Ba₂Cu₃O₄I₂ (I4/mmm, no. 139) by r²SCAN -> O local moment 0.07 μ_B
Cs2CuPu3O12 (P-1) by r2SCAN+U -> Cu local moment 0.59 μ_B
La₂MnAl₃ (R-3m, no. 166) by r²SCAN -> Mn local moment 3.98 μ_B, Al local moment -0.05 μ_B
HgCoCl4 (P-42c) by r2SCAN+U+rVV10 -> Co local moment 2.59 μ_B, Cl local moment 0.05 μ_B
Rb₂CuV₂O₄(PO₄)₂ (P2₁/c, no. 14) by r2SCAN+U -> Cu local moment 0.73 μ_B
NiPt₂ (I4/mmm, no. 139) by r²SCAN -> Ni local moment 1.08 μ_B, Pt local moment 0.34 μ_B
LaYCuZn (P4mm) by r²SCAN -> La local moment 0.08 μ_B
Rb₂CeYS₄ (P2/m, no. 10) by r2SCAN+rVV10 -> Ce local moment 0.99 μ_B
C4H14F4N2O2V (P-1) by r2SCAN+rVV10 -> V local moment 0.72 μ_B
CuRhO₃ (Cmmm, no. 65) by r2SCAN+U -> Rh local moment -0.27 μ_B
Ba₂FeOsO₆ (R-3m, no. 166) by r2SCAN+U -> Fe local moment 3.84 μ_B
Cs₂AgEuCl₆ (Fm-3m, no. 225) by r2SCAN+rVV10 -> Ag local moment -0.14 μ_B, Eu local moment 6.27 μ_B, Cl local moment -0.04 μ_B
K₃Cd₂PtO₆ (C2/m, no. 12) by r²SCAN -> Pt local moment 0.31 μ_B
V(PO4)F (C2/c) by r2SCAN+U -> V local moment 0.82 μ_B
BaCaEuSb₂ (Cmc2₁, no. 36) by r2SCAN+rVV10 -> Eu local moment 6.93 μ_B
Ra₂AgF₆ (Cmce, no. 64) by r²SCAN -> Ag local moment 0.56 μ_B
MnP₂O₇ (P-1, no. 2) by r2SCAN+U -> Mn local moment 2.56 μ_B
CaSc(BO₃)₂ (R-3, no. 148) by r²SCAN -> O local moment 0.11 μ_B
TiFeNiPt (Pmmm) by r²SCAN -> Ti local moment -0.72 μ_B, Fe local moment 2.60 μ_B, Ni local moment 0.29 μ_B, Pt local moment 0.11 μ_B
Tl₂CeU₂S₆ (C2/m, no. 12) by r2SCAN+rVV10 -> Ce local moment 0.98 μ_B, U local moment 2.24 μ_B
CrTiTe₄ (C2/m, no. 12) by r2SCAN+rVV10 -> Cr local moment 2.96 μ_B, Ti local moment 0.04 μ_B
Ni₇Rh₂Cu₂ (P-1, no. 2) by r²SCAN -> Rh local moment 0.73 μ_B, Cu local moment 0.07 μ_B
Pa₂ScB₆C₃ (P6/mmm, no. 191) by r²SCAN -> Pa local moment 0.09 μ_B
Mn₂Ni₅Sn (Pbam, no. 55) by r²SCAN -> Mn local moment 3.65 μ_B, Sn local moment -0.05 μ_B
CsCdPuTe₃ (Cmcm, no. 63) by r2SCAN+rVV10 -> Pu local moment 5.00 μ_B
Fe6Co (I4/mmm) by r²SCAN -> Co local moment 1.90 μ_B
Sr₃Ce₂NpN₆ (C2/m, no. 12) by r²SCAN -> Ce local moment 0.46 μ_B, Np local moment 1.90 μ_B
LaY₂Zr (R3m, no. 160) by r²SCAN -> La local moment 0.09 μ_B
Rb3Sc2CrS6 (C2/m) by r²SCAN -> Cr local moment 2.85 μ_B
Cu₃Mn(PO₄)₄ (Pm, no. 6) by r2SCAN+U -> Mn local moment 2.71 μ_B
CsPuCl₄ (P2₁/c, no. 14) by r2SCAN+U -> Pu local moment 4.69 μ_B
SrUVO₆ (P312, no. 149) by r2SCAN+U -> U local moment 0.11 μ_B, V local moment 0.78 μ_B